Computed values

[HSE] Ge on Si's site near the interface of SiO2 on Si3N4, 0.9 Å into the amorphous SiO2 from interface 2, at a site bonded to 1 N + 3 O (remark: one site in one model; a metastable level; this method missed its lab check): -1/-2 CTL referenced to the VBM of amorphous SiO₂ = 5.42 eV, CTL (-1/-2) depth below the a-SiO₂ CBM = 2.05 eV
[HSE] N on Si's site near the interface of SiO2 on Si(001), 1.4 Å into the Si from interface 2, at a site bonded to 4 Si (remark: one site in one model; this method missed its lab check): 0/-1 CTL referenced to the VBM of amorphous SiO₂ = 4.79 eV, CTL (0/-1) depth below the a-SiO₂ CBM = 2.69 eV
[HSE] vacancy on the Si site near the SiO₂-on-4H-SiC(112̄0) interface, site bonded to 3 C + 1 O, 4H-SiC region, 0.7 Å from interface 1 (remark: one site in one model; one charge is only metastable; the defect moves or rebonds away from this site; includes a wider rearrangement of the stack; its rebonding leaves an atom further out short of a bond; this method missed its lab check): -1/-3 CTL referenced to the VBM of amorphous SiO₂ = 5.59 eV, CTL (-1/-3) depth below the a-SiO₂ CBM = 1.88 eV
[HSE] an O vacancy near the interface of monoclinic ZrO2(001) on amorphous SiO2, 1.8 Å into the monoclinic ZrO2 from interface 2, at a site bonded to 3 Zr (remark: one site in one model; one charge is only metastable; this method missed its lab check): -1/-2 CTL referenced to the VBM of amorphous SiO₂ = 5.94 eV, CTL (-1/-2) depth below the a-SiO₂ CBM = 1.54 eV
[HSE] N substituting for O near the SiO₂/GaN interfaces on both polar faces, 5.8 Å from the Ga-face GaN (0001) interface (interface 1) into the amorphous SiO₂, bonded to 2 Si (remark: one site in one model; this method missed its lab check): 0/-1 CTL referenced to the VBM of amorphous SiO₂ = 3.72 eV, CTL (0/-1) depth below the a-SiO₂ CBM = 3.75 eV